DFT results

With r2SCAN, we obtain for tetragonal CaCoN (P42/mmc, #131) a volume of 14.9 Å^3/atom.
With r²SCAN+D4, we obtain for monoclinic BMoNdO6 (P21/c, #14) a modulus of rigidity of 41 GPa and an E of 108 GPa.
With r2SCAN, we obtain for monoclinic BCuSSe (Cc, #9) a bulk elastic modulus of 109 GPa.
Calculations on orthorhombic GeNiSiY (Cmcm, #63) with r2SCAN yield a theoretical bandgap of 0.00 eV.
With G0W0 from r²SCAN, we obtain for orthorhombic Hf2O5Zn (Cmcm, #63) (start: r²SCAN) a smallest direct quasiparticle gap from G0W0 on top of r2SCAN of 6.23 eV and a smallest vertical gap minus band gap by single-shot GW on r2SCAN orbitals of 0.05 eV.
Calculations on BaTi4O9 (Pmmn) with r²SCANh yield a volume of 12.4 Å^3/atom.
Calculations on a (201) slab of monoclinic In4Mg7Pr3 (C2/m, #12) with r²SCAN+rVV10 yield a γ_surf of 1.07 J m⁻².
Calculations on cubic ordered PdIn0.5Al0.5 (Fm-3m, #225) with r2SCAN yield a width of the transparency window above the lowest plasmon of 0.00 eV, a hyperbolic window width ΔE of 0.00 eV, a CIE 1976 a,b chroma of 36, a CIE 1976 lightness (L*) of 67.1, an a* value of 36 and a yellowness (b*) of 1.
Calculations on luzonite Ga0.75Al0.25As (P-43m, #215) with r²SCAN+rVV10 yield a theoretical bandgap of 1.35 eV. As measured, Ga0.75Al0.25As (alloy, F-43m) has a band gap of 1.81 eV (film, 300 K, direct, reflectivity).
Calculations on Cu2Ga2Te3S (C2) with a fit to the RPA's screening (on r²SCAN's bands) yield a screening wavenumber of 1.20 Å⁻¹.
Calculations on ZrSiO4 (I41/amd) with PBE0 yield a theoretical smallest direct gap of 7.56 eV, a theoretical band gap in the presence of spin-orbit coupling of 7.27 eV, a theoretical density of 4.66 g/cm^3 and a ΔE vs. competing phases of -22 meV per atom. When it is measured, the band gap is 6.5 eV (body-centred tetragonal, approximate experimental value) and the density is 4.6 g/cm³ (zircon, pycnometry).
Calculations on a (110) slab of monoclinic O8Sr3Ta2 (C2/c, #15) with r2SCAN yield an ionization energy of 4.70 eV.
Calculations on Ni2GaS3 (Cc) with r2SCAN yield a visible light transmittance of a film 10 nm thick of 67 %, a plasmonic figure of merit −ε′/ε″ at 633 nm of 0.00, a R(633 nm) of 22 %, an absolute reflectance anisotropy between polarizations at 633 nm of 14 points, an average interband ε2 from 800 to 2500 nm of 15.0 and a spectrally averaged (700–1350 nm) volume-normalised absorption of a small nanosphere in water of 11.5 μm² per μm³.
Calculations on Nb2Ga3 (P4/m) with r2SCAN yield a √⟨v_F²⟩ of 3.63 10⁵ m/s, a plasma frequency ωp along a of 3.17 eV, a b-axis plasma energy ħω_p of 3.17 eV and a plasma frequency along the c axis of 3.39 eV.
With r²SCAN, with independent particles, we obtain for Zr8O3N2 (C2/m) an Im(ñ) of the film at 365 nm of 2.32 and a film refractive index at 365 nm of 2.53.
With r2SCAN, we obtain for rhombohedral C6Mn20W3 (R-3m, #166) a formation energy per atom of 0.09 eV/atom.